Simulation summary

Q: What does r2SCAN+rVV10 give for SrAgPaS4 (Imma)?
A: The enthalpy of formation is -1.61 eV per atom.

Task: estimate the DFT-r2SCAN result for Sc6SnSe3S2 (C2/m).
Answer: principal EFG component V_zz at the Sn site -5.08 ×10²¹ V/m², electric field gradient asymmetry η at the tin nucleus 0.86, principal EFG component V_zz at the S site -0.57 ×10²¹ V/m², electric field gradient asymmetry η at the sulfur nucleus 0.63, magnitude of the S quadrupole coupling constant 0.952 MHz and highest NQR transition frequency for S 0.506 MHz

Q: What does r2SCAN+rVV10 give for K3Ce3PuSe8 (R-3m)?
A: The average Bader volume of K is 22.1 Å³, the average Bader volume of Ce is 20.9 Å³, the average Bader volume of Pu is 21.1 Å³ and the average Bader volume of Se is 40.6 Å³.

Q: What does DFT-r2SCAN give for Ra2CeAmO6 (Fm-3m)?
A: The enthalpy of formation is -3.18 eV per atom.

Q: What does DFT-r2SCAN give for YCoRhSi2 (I-4m2)?
A: The absorption cross section per particle volume (C_abs/V) for a small sphere immersed in water, 400 to 700 nm is 19 μm²/μm³ and the absorption cross section per particle volume (C_abs/V) for a small sphere immersed in water, 700 to 1350 nm is 5.6 μm²/μm³.

Task: estimate the DFT-r2SCAN result for Ni2RuIr (I-4m2).
Answer: bulk modulus B 298 GPa

Q: What does DFT-r2SCAN give for Zr2Pd (I4/mcm)?
A: The principal EFG component V_zz at the Zr site is -6.56 ×10²¹ V/m², the electric field gradient asymmetry η at the zirconium nucleus is 0.88, the magnitude of the Zr quadrupole coupling constant is 27.9 MHz, the highest NQR transition frequency for Zr is 7.53 MHz, the principal EFG component V_zz at the Pd site is -4.83 ×10²¹ V/m² and the electric field gradient asymmetry η at the palladium nucleus is 0.00.

Task: estimate the DFT-r2SCAN result for Ba3InZr2O9 (P-3m1).
Answer: magnitude of the Zr quadrupole coupling constant 0.211 MHz and highest NQR transition frequency for Zr 0.063 MHz

Task: estimate the DFT-r2SCAN result for Mg7Al (Fm-3m).
Answer: average Bader volume of Mg 17.9 Å³ and average Bader volume of Al 48.6 Å³

Q: What does DFT-r2SCAN give for Y3Rh3In2Sn (Amm2)?
A: The indium 5p occupation number per atom is 2.1, the occupied In 5p band center relative to the Fermi level is -2.54 eV, the tin 5s occupation number per atom is 1.3, the occupied Sn 5s band center relative to the Fermi level is -8.00 eV, the tin 5p occupation number per atom is 2.7 and the occupied Sn 5p band center relative to the Fermi level is -3.02 eV.

Task: estimate the DFT-r2SCAN result for PrHg (Pm-3m).
Answer: interband contribution to ε_2 at 3 eV 12 and interband contribution to ε_2 at 5 eV 6.1

Task: estimate the r2SCAN+rVV10 shifted to the HSE06 gap result for Cs2RbMgI5 (Immm).
Answer: RI at 589 nm (along a) 1.86, b-axis refractive index at 589 nm 1.85 and real part of the refractive index for E ∥ c at 589 nm 1.87

Q: What does DFT-r2SCAN give for Nb4Ru5In (P4/mmm)?
A: The magnetic moment per atom is 0.14 μB/atom.

Task: estimate the DFT-r2SCAN result for Sc2TaWC4 (P2/m).
Answer: ⟨q_Bader⟩(Sc) 1.72 e, ⟨q_Bader⟩(Ta) 2.09 e, ⟨q_Bader⟩(W) 1.84 e and ⟨q_Bader⟩(C) -1.84 e

Task: estimate the DFT-r2SCAN result for K2Sc(CO3)(PO4) (P21/m).
Answer: principal EFG component V_zz at the K site 1.59 ×10²¹ V/m², electric field gradient asymmetry η at the potassium nucleus 0.64, magnitude of the K quadrupole coupling constant 2.32 MHz, highest NQR transition frequency for K 1.24 MHz, principal EFG component V_zz at the Sc site -1.63 ×10²¹ V/m² and electric field gradient asymmetry η at the scandium nucleus 0.39

Q: What does DFT-r2SCAN give for ZrV6P4 (P-6m2)?
A: The elastic stiffness C11 is 288 GPa, the elastic stiffness C12 is 158 GPa, the elastic stiffness C13 is 105 GPa, the elastic stiffness C33 is 312 GPa and the elastic stiffness C44 is 115 GPa.

Q: What does DFT-r2SCAN give for HfZr2Zn3 (P4/mmm) (remark: metallic, and in good metals electrons carry most of the heat)?
A: The ratio of bulk modulus to shear modulus is 2.21, the P-wave velocity V_P is 4.72 km/s, the sound velocity v_T (shear mode) is 2.51 km/s, the mean sound speed is 2.81 km/s, the θ_D is 318 K and the minimum lattice thermal conductivity is 0.79 W/m·K.

Q: What does DFT-r2SCAN give for Mn3Co2 (R-3m)?
A: The lightness in the CIE L*a*b* color space is 79, the CIE 1976 a* coordinate is 1, the color parameter b* is -1 and the CIELAB chroma C* is 2.

Task: estimate the DFT-r2SCAN result for ScCo2Ga3 (Cmcm).
Answer: bulk modulus B 115 GPa

Q: What does DFT-r2SCAN give for ordered Ag3In0.5Ga0.5 (P4/mmm)?
A: The magnitude of the Ga quadrupole coupling constant is 3.14 MHz and the highest NQR transition frequency for Ga is 1.57 MHz.

Task: estimate the DFT-r2SCAN result for Y2Rh3In (P-3m1).
Answer: cell volume per atom 18.6 Å³ per atom

Q: What does DFT-r2SCAN give for IrPd2Ga8 (C2/m)?
A: The width of the energy range where the principal components of Re ε differ in sign is 0.00 eV and the average interband ε₂ between 800 and 2500 nm is 45.

Task: estimate the r2SCAN+rVV10 result for 1T-palladium disulfide (P-3m1).
Answer: average Bader volume of Pd 14.1 Å³ and average Bader volume of S 19.3 Å³

Q: What does DFT-r2SCAN give for TiZnSn (Amm2)?
A: The nearest-neighbour Ti–Zn distance is 2.73 Å, the nearest-neighbour Zn–Sn distance is 2.74 Å and the nearest-neighbour Ti–Sn distance is 2.80 Å.